DFT results

According to r²SCAN, KBaInTe2 (#160) has a density of 4.25 g/cm³, an energy above competing phases of 131 meV/atom and a cohesive energy of 3.20 eV/atom.
At the optB86b-vdW level, Rb3O (#164) shows a density of 2.61 g/cm³, an energy above competing phases of 100 meV/atom and a states at Fermi level of 0.27 per eV per atom.
According to r²SCAN+U, LiCo4AlO8 (F-43m) has a density of 5.28 g/cm³ and an energy above competing phases of -7 meV/atom.
According to r²SCAN, Ta2Nb2In (#139) has a density of 11.79 g/cm³, an energy above competing phases of 27 meV/atom, a cohesive energy of 6.23 eV/atom and a states at Fermi level of 0.71 per eV per atom.
According to r²SCAN, YHf2N (P63/mmc) has a density of 9.95 g/cm³, an energy above competing phases of 195 meV/atom, a cohesive energy of 6.24 eV/atom and a states at Fermi level of 0.75 per eV per atom.
According to GGA-PBEsol, Re3OsN (#186) has a density of 20.32 g/cm³, an energy above competing phases of 12 meV/atom and a states at Fermi level of 0.38 per eV per atom.
At the r²SCAN level, ordered PdAlGe0.5Si0.5 (#62) shows a density of 6.11 g/cm³, an energy above competing phases of 153 meV/atom, a cohesive energy of 4.45 eV/atom and a states at Fermi level of 0.30 per eV per atom.
At the r²SCAN+U level, Cu2CdO4 (#13) shows a density of 5.87 g/cm³ and an energy above competing phases of 99 meV/atom.
According to r²SCAN, Y3GeSi5 (#189) has a density of 4.54 g/cm³, an energy above competing phases of 122 meV/atom, a cohesive energy of 4.93 eV/atom and a states at Fermi level of 0.61 per eV per atom.
According to r²SCAN, Ti4NbC3N2 (#166) has a density of 5.73 g/cm³, an energy above competing phases of 10 meV/atom, a cohesive energy of 7.07 eV/atom and a states at Fermi level of 0.29 per eV per atom.
At the r²SCAN+U level, BiMnAuO5 (#55) shows a density of 8.75 g/cm³ and an energy above competing phases of 10 meV/atom.
At the r²SCAN level, GeNbSe (#129) shows a density of 6.80 g/cm³, an energy above competing phases of 122 meV/atom, a cohesive energy of 4.85 eV/atom and a states at Fermi level of 0.42 per eV per atom.
According to r²SCAN, SmGaS3 (#62) has a density of 4.89 g/cm³ and an energy above competing phases of 74 meV/atom.
According to r²SCAN, Ca2Ti3N5 (#166) has a density of 4.42 g/cm³, an energy above competing phases of 22 meV/atom, a cohesive energy of 5.89 eV/atom and a states at Fermi level of 0.20 per eV per atom.
At the r²SCAN level, NaCuSiS3 (Cc) shows a density of 2.87 g/cm³, an energy above competing phases of 43 meV/atom and a cohesive energy of 3.91 eV/atom.
At the r²SCAN level, LaGaN2 (#63) shows a density of 7.00 g/cm³ and a cohesive energy of 5.16 eV/atom.
According to r²SCAN, Li2MgSc4Si8O24 (#12) has a density of 2.99 g/cm³, an energy above competing phases of 33 meV/atom and a cohesive energy of 6.43 eV/atom.
According to r²SCAN+rVV10, LiVS2 (P63/mmc) has a density of 3.40 g/cm³, an energy above competing phases of 56 meV/atom and a cohesive energy of 4.50 eV/atom.
According to r²SCAN, Sc3HfTc2Al2 (#224) has a density of 6.52 g/cm³, an energy above competing phases of 55 meV/atom, a cohesive energy of 5.20 eV/atom and a states at Fermi level of 0.46 per eV per atom.
According to r²SCAN+rVV10, CsCu2NbTe4 (#40) has a density of 5.61 g/cm³, an energy above competing phases of -15 meV/atom and a cohesive energy of 3.82 eV/atom.
At the r²SCAN level, BaBi6O (#166) shows a density of 8.44 g/cm³, a cohesive energy of 2.97 eV/atom and a states at Fermi level of 0.146 per eV per atom.
At the r²SCAN+rVV10 level, In2Se3 (Cc) shows a density of 5.93 g/cm³, an energy above competing phases of -20 meV/atom and a cohesive energy of 3.35 eV/atom. Experimentally, In2Se3 (phase not stated) has a density of 5.67 g/cm³ (300 K) and a cohesive energy of 3.05 eV per atom (heats of formation).
According to r²SCAN, Be2GeO4 (#62) has a density of 4.05 g/cm³, an energy above competing phases of 98 meV/atom and a cohesive energy of 5.66 eV/atom. When Be2GeO4 (R-3) is measured, the density is 3.868 g/cm³.
According to r²SCAN+rVV10, ordered In0.5Al0.5Te (#140) has a density of 5.44 g/cm³, an energy above competing phases of -10 meV/atom and a cohesive energy of 3.30 eV/atom.
According to r²SCAN+U, LiIn2MoF6 (#225) has a density of 5.10 g/cm³ and an energy above competing phases of 77 meV/atom.
At the r²SCAN+rVV10 level, ordered In0.25Al0.75As (#31) shows a density of 4.30 g/cm³, an energy above competing phases of 7 meV/atom and a cohesive energy of 3.80 eV/atom.
At the r²SCAN level, CaPtGe (#198) shows a density of 7.60 g/cm³, an energy above competing phases of 37 meV/atom, a cohesive energy of 4.82 eV/atom and a states at Fermi level of 0.191 per eV per atom.
According to r²SCAN+U, OsVO4 (#65) has a density of 8.10 g/cm³, an energy above competing phases of 36 meV/atom and a states at Fermi level of 0.29 per eV per atom.
At the r²SCAN level, Sr3GeO5 (#130) shows a density of 4.96 g/cm³, an energy above competing phases of 6 meV/atom and a cohesive energy of 5.40 eV/atom.
At the r²SCAN level, Ti2Mo3CrC6 (#156) shows a density of 7.14 g/cm³, a cohesive energy of 6.70 eV/atom and a states at Fermi level of 0.213 per eV per atom.
According to r²SCAN+rVV10, BaCa4Se5 (R-3m) has a density of 4.16 g/cm³, an energy above competing phases of 28 meV/atom and a cohesive energy of 4.78 eV/atom.
According to r²SCAN+rVV10, BaMgZnP2 (#156) has a density of 4.12 g/cm³, an energy above competing phases of 30 meV/atom and a cohesive energy of 3.53 eV/atom.